Simulation summary

Calculations on a vacancy of O in ceria (CeO2) (Fm-3m) (charge +2) with r2SCAN (remark: such values missed their lab check, which had only other elements) yield a Ce 3d ΔBE (initial state, defective minus perfect crystal, 4-atom average at 2.5 Å from the defect center) of 0.13 eV and a Ce 3d ΔBE (initial state, defective minus perfect crystal, 8-atom average at 4.5 Å from the defect center) of 0.29 eV.